Calculated properties

Q: What does r²SCAN give for the AlTaO<sub>4</sub> (111) surface (No. 60)?
A: The surface formation energy is 1.49 J/m^2.

Q: What does r²SCAN give for Pd5AgBe4 (P4/mmm)?
A: The net magnetization is 0.00 μB per atom.

Q: What does r²SCAN give for AlO(OH) (No. 8)?
A: The formation energy is -2.45 eV/atom.
Experimentally, AlO(OH) (boehmite, Cmcm) has a formation enthalpy of -990.4 kJ/mol (298.15 K).

Q: What does r²SCAN give for SrGe (No. 19)?
A: The formation energy is -0.66 eV/atom.

Task: estimate the r²SCAN+rVV10 result for CaSnN2 (Pna21).
Answer: formation energy -0.64 eV/atom

Q: What does r²SCAN give for YRuSi (Pnma)?
A: The average volume per atom is 17.9 Å^3/atom.

Task: estimate the r²SCAN result for Zr<sub>5</sub>In<sub>7</sub>Ga<sub>5</sub>Sn<sub>3</sub> (No. 66).
Answer: calculated band gap 0.00 eV

Q: What does r²SCAN, against HSE06's band edges give for a N<sub>O</sub> center in δ-SrSiO<sub>3</sub>?
A: The energy separation between the deepest defect level and the nearest band edge is 2.80 eV, the defect-related photoluminescence (PL) peak energy is 2.27 eV and the classical energy barrier to non-radiative capture at the defect is 0.97 eV.

Task: estimate the r²SCAN result for Y<sub>3</sub>S<sub>4</sub> (No. 139).
Answer: average volume per atom 23.7 Å^3/atom

Q: What does r²SCAN give for TiMoCoSi<sub>2</sub> (No. 44)?
A: The shear modulus μ is 127 GPa and the Young's modulus is 317 GPa.

Q: What does r²SCAN+rVV10 give for Pb<sub>8</sub>Tb<sub>18</sub>MgI<sub>18</sub> (No. 164) (remark: 4f moments left out; the magnetic order is undecided)?
A: The net magnetization is 0.03 μB per atom.

Task: estimate the r²SCAN+rVV10 result for Co3TeO8 (R-3m) (remark: the magnetic order is undecided).
Answer: largest site-resolved magnetic moment 0.23 μ_B, saturation magnetization 0.00 T, abs((N_↑ − N_↓)/(N_↑ + N_↓)) at E<sub>F</sub> 0.00 % and magnetic energy difference ΔE = E<sub>other</sub> − E<sub>FM</sub> (lowest-energy other order) -1 meV per magnetic atom

Task: estimate the HSE06+D3 result for ilmenite-type MgTiO<sub>3</sub>.
Answer: formation energy -3.15 eV/atom
When it is measured, the formation enthalpy is -1573 kJ/mol (geikielite, rhombohedral, 298 K).

Q: What does r²SCAN give for ZrAl<sub>4</sub>C<sub>4</sub> (No. 164)?
A: The net magnetization is 0.00 μB per atom.

Q: What does r²SCAN+rVV10 give for Ba<sub>3</sub>TaF<sub>11</sub> (No. 69)?
A: The formation energy is -4.02 eV/atom.

Task: estimate the r²SCAN result for the (100) surface of LiTb4Ni (P4/mcc) (another cut).
Answer: surface formation energy 0.68 J/m^2